Calculated properties

rev-vdW-DF2 run on H2O2 adsorbed on bare Rh(111), coverage 1.01 per nm², intact (remark: at best metastable, as a reacted form is lower in r2SCAN+rVV10) finished: shortest bond from adsorbate O to surface Rh = 2.20 angstrom